When the MnFe3Co (0 1 0) surface [Imm2] (7.0 Å film) is calculated with DFT (r2SCAN), the computed E_gap is 0.00 eV. When Rb2Sb2Al2O7 [P-3m1] is calculated with DFT (r2SCAN), the computed E_gap is 3.94 eV. We ran HISS+SOC on the PtPdTe2Se2 (0 1 0) surface [Pc] (6.5 Å film) and found that its computed E_gap is 1.12 eV. We ran hybrid DFT (HSE06) on the (001) surface of FeAlGe [P4/nmm] (5.5 Å film) and found that its computed E_gap is 0.00 eV. When the Co4Pt5Zn (1 1 0) surface [P4/mmm] (7.6 Å film) is calculated with r2SCAN+rVV10, the computed E_gap is 0.00 eV. We ran hybrid DFT (HSE06) on the HgP2 (0 0 1) surface [P4_32_12] (4.9 Å film) and found that its computed E_gap is 1.83 eV. When the La2Pd6B (0001) surface [P-3m1] (21.2 Å film) is calculated with DFT (r2SCAN), the computed E_gap is 0.00 eV. When CdSn5S6 [C2/m] is calculated with evGW@r2SCAN, the computed E_gap is 0.41 eV. We ran hybrid DFT (HSE06) on Ti3Nb2 [I4/mmm] and found that its computed E_gap is 0.00 eV. We ran DFT-PBEsol on the TaCo2B4 (1 0 0) surface [Immm] (7.6 Å film) and found that its computed E_gap is 0.00 eV. When the (11-20) surface of LaYGeSe [R3m] (4.2 Å film) is calculated with HSE12s, the computed E_gap is 0.82 eV. We ran HSEsol on a film with its surfaces parallel to the (11-20) planes of SrNiSi2 (about 10 Å thick (on the ordered crystal's own axes), with Pt for the outermost Ni) and found that its computed E_gap is 0.00 eV. When ordered CdSe0.5Te0.5 [Pmn2_1] is calculated with HSE06@PBE, the computed E_gap is 1.10 eV. When GeSb2Se2Te2 [R-3m] is calculated with r2SCAN+rVV10, the computed E_gap is 0.00 eV. We ran rev-vdW-DF2 on the TiPo (10-10) surface [P6_3/mmc] (6.4 Å film) and found that its computed E_gap is 0.00 eV. We ran HSE06@PBE on the (010) surface of In2O3 [Pbcn] (8.3 Å film) and found that its computed E_gap is 1.65 eV. Experimentally, bulk In2O3 (cubic, Ia-3) has a band gap of 2.8 eV (direct). We ran r2SCAN+D3(BJ) on In2Sb4Te9 [Cm] and found that its computed E_gap is 0.22 eV. We ran hybrid DFT (HSE06) on a film with its surfaces parallel to the (10-11) planes of Ta7Cr6 (about 8 Å thick) and found that its computed E_gap is 0.00 eV. We ran HSE12 on Ta4Nb4Mo [I4/mmm] and found that its computed E_gap is 0.00 eV. When the Ni3Cu (0 1 0) surface [C2/m] (6.2 Å film) is calculated with hybrid DFT (HSE06), the computed E_gap is 0.00 eV. When a freestanding sheet of ordered Sr0.5Ca0.5I2 [P2/m] (2 layers) is calculated with HSE06+D3, the computed E_gap is 4.95 eV. We ran hybrid DFT (HSE06) on the Zr2N2O (1 0 1) surface [I4/mmm] (3.8 Å film) and found that its computed E_gap is 4.08 eV. When the ordered Cd0.8Zn0.2Se0.4Te0.6 (0 1 0) surface [Imm2] (6.6 Å film) is calculated with sX-LDA, the computed E_gap is 1.75 eV. We ran WC on CaAuZn2Ga [Fmm2] and found that its computed E_gap is 0.00 eV. We ran hybrid DFT (HSE06) on KMg3ZnBi3 [R3m] and found that its computed E_gap is 0.00 eV. We ran DFT (LDA) on the CaScSe2 (11-20) surface [R-3m] (7.9 Å film) and found that its computed E_gap is 0.00 eV. When the Ti4NiZn (1 0 1) surface [P4/mmm] (11.4 Å film) is calculated with WC, the computed E_gap is 0.00 eV. We ran rev-vdW-DF2 on the CaAg3In (1 0 0) surface [I4mm] (10.3 Å film) and found that its computed E_gap is 0.00 eV. When a sheet of HfZrS4 [C2/c] (2 layers) is calculated with HSE06+D3, the computed E_gap is 1.97 eV. When Na3LiBe4Sb4 [I4mm] is calculated with hybrid DFT (HSE06), the computed E_gap is 1.15 eV. When a (101) film of Hf2Ni2Ga (about 12 Å thick (on the ordered crystal's own axes), with Fe for the outermost Ni) is calculated with HSEsol, the computed E_gap is 0.00 eV. We ran DFT (r2SCAN) on Zr3GaO [Cmcm] and found that its computed E_gap is 0.00 eV.